Simulation summary

1. BiBr (bismuth monobromide) in C2/m: r2SCAN+D4 highest pure quadrupole resonance frequency of bismuth-209 264.6 MHz
2. BiGaCl6 in P1: r2SCAN+rVV10 highest pure quadrupole resonance frequency of bismuth-209 102.4 MHz